Within r2SCAN, the (001) face of BaRhSn4 (space group Pmma, #51) is found to have a specific surface energy of 0.44 J/m^2. Within r2SCANh, CrLaO6Sb (space group Cc, #9) is found to have a maximum local magnetic moment of 1.67 μB, a magnetization of 0.00 T and a lowest energy among non-FM spin configurations, referenced to FM of -2 meV per magnetic atom. Within HSE06, MgSe4Sm2 (space group Fd-3m, #227) (remark: 4f levels left out) is found to have a calculated min. direct gap of 1.93 eV. Ge2O6Zr (space group P-31m, #162) was studied in AMSET without the carriers' screening of phonons (r2SCAN's bands fitted to HSE06's, with spin-orbit coupling), where its ratio of POP to total scattering rate for holes in the pristine crystal at T = 900 K equals 95 %, its p-type power factor anisotropy at 900 K (AMSET, best-axis peak over worst-axis value at the same doping) equals 2.5, its AMSET best-axis power factor S²σ at optimal hole doping at 900 K equals 7.1 μW/(cm K²), its σ (p = 10¹⁹ cm⁻³, 900 K, AMSET) equals 1 S/cm and its hole mobility at p = 10¹⁹ cm⁻³ and 900 K (AMSET) equals 1 cm2/V·s.